Computed values

Formula	Space group	Case	Method	Remark	Result
Ru(0001) with no preadsorbed species	-	band of the twist of CH2 bonded to C and S (mixed with the rock of CH3 bonded to C; one mode per cell) at the reacting site after the step EtSH → SEt* + H* (EtSH dissociates at a bond to H), cell area 1.0 nm²	PBEsol	not checked against measurements; the product may have lower forms	infrared band strength per cell for out-of-plane polarisation 0.1 km/mol
TiN	Fm-3m	cleavage through a sheet of Zr on Ti sites in the (100) plane, 2.79 Zr per nm² or 1 per 4 primitive cells of the plane, neutral cell, cut between atomic planes 2.12 Å apart, with Ti and N outermost on both sides, with Zr on the relaxed surface after cleaving	r²SCAN	-	partial charge on zirconium from Bader analysis 2.11 e; nearest Zr–N separation 2.132 Å; Zr height above the topmost host atom -0.05 Å
amorphous In-Ga-O with In:Ga = 1:1	-	O atom (bonded to 1 In and 2 Ga; 3.72 Å from the defect) at interstitial H (charge -1; as a hydroxyl; nearest metals Ga at 2.4 Å, Ga at 2.6 Å, Ga at 2.6 Å, In at 2.7 Å and In at 3.4 Å)	HSE06 on r²SCAN geometries	such values missed their lab check; a learned potential made the glass; metals trap two of the electrons, and in HSE06 such forms are almost never as stable as charge +1	¹⁷O quadrupolar coupling constant C_Q 5.41 MHz
unpassivated θ-TaN(0001), Ta-terminated	-	ordered monolayer of the thiol C12H26S (R-SH → RS* + ½ H2, R = dodecyl), surface density 3.84 molecules per nm², 2 in each cell	BEEF-vdW on rev-vdW-DF2 geometries	not checked against measurements	Φ_bare 5.25 eV
α-cristobalite SiO2(101) bearing 4.9 single silanols per nm² plus 2.5 added HCl per nm²	-	one impact of a neutral 25 eV Ar atom, incident along the normal, on a line that passes 1.64 Å from O 0.3 Å below the top and 1.97 Å from H at the top, slab at 0 K, at the moment of the greatest force on the projectile	r²SCAN molecular dynamics	one trajectory, not a mean	F_net on the projectile 26.4 eV/Å; distance between the projectile and the nearest Si atom 1.71 Å; projectile depth below the topmost host atom (negative if above) 1.31 Å
an extra N atom in amorphous W4N	-	in one cell, at the highest saddle of the easiest endless path, with nearby atoms W 1.97, W 1.98, W 2.11, W 2.12 Å away, without zero-point energy	r²SCAN	not checked against measurements; exchange with the host's own atoms wasn't searched, and may be easier; for H in metallic glasses such barriers are mostly above the measured ones; a learned potential made the glass	permeation activation energy EP per atom with respect to N2 gas 0.71 eV; activation energy of the diffusion coefficient 2.28 eV
rutile (TiO2)	-	Ru_Ti defect, charge -1, spin 1/2, about D2h symmetry, nucleus: Ti with 6 O at 1.94 to 2.01 Å, 3.57 Å from the atom with the most spin, mean of 4 alike	DD-PBE0 on HSE06 geometries	not checked against measurements	quadrupole coupling constant eQV_zz/h for titanium-47 -19.0 MHz
one additional Ir atom in a densified amorphous SiO2 network	-	-1 charge state, Fermi level at the middle of the gap, averaged over supercells using the most stable site in each	HSE06 on r²SCAN geometries	not checked against measurements; the glass is a bond-switching model	dissolution energy with respect to a free Ir atom -0.68 eV
rocksalt MgO with 4 Mg replaced by Be in a supercell of 16 formula units	-	one quasi-random cell, (001) film clamped to the lattice of VN, space group P1, pseudocubic axes a ≤ b	LDA	not checked against measurements; the film keeps a shear from its dopants' order; includes local shifts around the defects	ionic contribution to the polarization based on formal charges 47.4 μC/cm2
InAl3P4	P-43m	interstitial Co, an ordered alloy	r²SCAN with HSE06 band edges	a lower state may be missing	most positive stable charge 2 e; lowest thermodynamically stable charge state -1 e
o-HfO2	Pca21, No. 29	Mg_Hf defect, total spin moment of 0 μB in the 0 charge state and 1 μB in the -1 charge state	DD-r²SCAN	one charge is never the lowest (negative U); such values missed their lab check	vertical emission energy for radiative electron capture at charge state 0 0.50 eV; vertical excitation energy from the VBM to the defect level, initial charge state 0 6.37 eV
oxidative addition of HI to Ir(hfac)(CO)2 in the gas phase, giving IrH(hfac)I(CO)2	-	hfac: hexafluoroacetylacetonate	ωB97M-V//ωB97X-D3(BJ)	this method missed its lab check on activation energies	H(TS) − H(separated reactants) at 298 K on the singlet (S = 0) surface 31.1 kJ mol⁻¹